compound; space group; theory; remark; result
Al3Li4Ge3O12Cl sodalite; -; r2SCAN meta-GGA; signs depend on the cell's orientation; d14 (SHG) 0.53 pm/V
FeMnTaGe; F-43m; r2SCAN meta-GGA; signs depend on the cell's orientation; d14 (SHG) -16.0 pm/V
NH4TiOF3; Pma2; r2SCAN meta-GGA; signs depend on the cell's orientation; "d31 (SHG) -3.28 pm/V; d33 (SHG) 1.03 pm/V; d32 (SHG) 0.30 pm/V"
In2ZnSeS3; P1; r2SCAN meta-GGA; signs depend on the cell's orientation; "d14 (SHG) 22.8 pm/V; d23 (SHG) 2.31 pm/V; d32 (SHG) 2.03 pm/V; d12 (SHG) 1.87 pm/V; d11 (SHG) 1.72 pm/V; d22 (SHG) 1.29 pm/V"
Ba3Zn3TeO14P2; P321; r2SCAN meta-GGA; signs depend on the cell's orientation; d11 (SHG) -1.35 pm/V
Bi2AgSbS6; R3; r2SCAN meta-GGA; signs depend on the cell's orientation; "d11 (SHG) 38.1 pm/V; d33 (SHG) -35.4 pm/V; d22 (SHG) -28.8 pm/V; d31 (SHG) 15.3 pm/V"
BeAg2GeO4; I-4; r2SCAN meta-GGA; signs depend on the cell's orientation; "d14 (SHG) -13.5 pm/V; d31 (SHG) 3.17 pm/V"
InZn3AgS5; P1; r2SCAN meta-GGA; signs depend on the cell's orientation; "d11 (SHG) 13.9 pm/V; d13 (SHG) -5.70 pm/V; d12 (SHG) -4.68 pm/V; d32 (SHG) 1.71 pm/V; d31 (SHG) 1.67 pm/V; d33 (SHG) -0.57 pm/V"